Calculated properties

r2SCAN run on tetragonal Pd4CaSi2 (P42/mnm) finished: resistivity rise at 300 K = 0.37 % per K, resistivity at 77 K = 3.4 μΩ cm, resistivity of 8nm wire along best of three axes at 300 K = 26 μΩ cm, current weighted mean free path at 300 K = 6.3 nm, Drude lifetime at 300 K = 10 fs, electronic thermal conductivity by Wiedemann Franz at 300 K = 33 W/(m K)
r2SCAN run on hexagonal SnCuHf (P63mc) finished: resistivity rise at 300 K = 0.35 % per K, resistivity at 77 K = 6.0 μΩ cm, resistivity of 8nm wire along best of three axes at 300 K = 25 μΩ cm, current weighted mean free path at 300 K = 7.8 nm, Drude lifetime at 300 K = 15 fs, electronic thermal conductivity by Wiedemann Franz at 300 K = 23 W/(m K)
PBEsol with spin–orbit coupling run on TaSi2 (I4/mmm) finished: resistivity rise at 300 K = 0.40 % per K, resistivity at 77 K = 1.0 μΩ cm, resistivity of 8nm wire along best of three axes at 300 K = 27 μΩ cm, current weighted mean free path at 300 K = 14 nm, Drude lifetime at 300 K = 16 fs, electronic thermal conductivity by Wiedemann Franz at 300 K = 73 W/(m K)
r2SCAN run on BaRhPdSn2 (P4/nmm) finished: resistivity rise at 300 K = 0.35 % per K, resistivity at 77 K = 5.3 μΩ cm, resistivity of 8nm wire along best of three axes at 300 K = 39 μΩ cm, current weighted mean free path at 300 K = 8.3 nm, Drude lifetime at 300 K = 12 fs, electronic thermal conductivity by Wiedemann Franz at 300 K = 29 W/(m K)